Experiment gives Mo3Si (Pm-3n) a Young's modulus of 294.2 GPa (293 K). When A15 Mo3Si is calculated with DFT (PBE), the shear modulus is 129.1 GPa and the Young's modulus is 330 GPa.

When V2InN (P6_3/mmc, no. 194) is calculated with r2SCAN meta-GGA, the shear modulus is 62 GPa and the Young's modulus is 161 GPa.

We ran r2SCAN meta-GGA on ZrTaNi (Pnma, no. 62) and found that its shear modulus is 45 GPa and its Young's modulus is 125 GPa.

We ran r2SCAN+rVV10 on Tl2CdO2 (P-3m1, no. 164) and found that its shear modulus is 22.5 GPa and its Young's modulus is 57.7 GPa.

We ran r2SCAN meta-GGA on TbNiGe3 (Cmmm, no. 65) and found that its shear modulus is 70 GPa and its Young's modulus is 174 GPa.

We ran r2SCAN meta-GGA on Au2Ga2Bi (P-3m1) and found that its shear modulus is 10 GPa and its Young's modulus is 30 GPa.

We ran DFT (PBE) on VReB3 (Cmcm, no. 63) and found that its shear modulus is 182 GPa and its Young's modulus is 456 GPa.

We ran r2SCAN meta-GGA on half-Heusler LiGaSi and found that its shear modulus is 58 GPa and its Young's modulus is 133 GPa.